* dissociation of adsorbed SiHF2 into SiHF* and F* on Si-terminated NiSi2(111): optB88-vdW//rev-vdW-DF2 (remark: not checked against measurements) reaction energy relative to isolated adsorbed species, without coadsorbate interactions 0.13 eV
* bare (100) face of TiN, reaction Hf(MeCp)2Me(OMe) → C14H19HfO* + H* (by C-H scission, with the H going to the surface's N; Hf(MeCp)2Me(OMe) = methoxo(methyl)bis(methylcyclopentadienyl)hafnium), 1.16 nm² periodic slab model: rev-vdW-DF2//r2SCAN+rVV10 (remark: not checked against measurements) reaction energy from the separated reactants to the adsorbed products -0.15 eV
* reaction SiCl2N(CH3)2* → N(CH3)2* + SiCl2* on Si/Ti-terminated C54-TiSi2(131) (axes a < b < c): rev-vdW-DF2 (remark: not checked against measurements) reaction energy relative to isolated adsorbed species, without coadsorbate interactions -0.47 eV
* the reaction Al(N(CH3)2)2Cl* → Al(N(CH3)2)Cl* + N(CH3)2* on Al-terminated γ-TiAl(110): optB88-vdW//rev-vdW-DF2 (remark: this method puts whole depositions too far uphill) reaction energy relative to isolated adsorbed species, without coadsorbate interactions 0.17 eV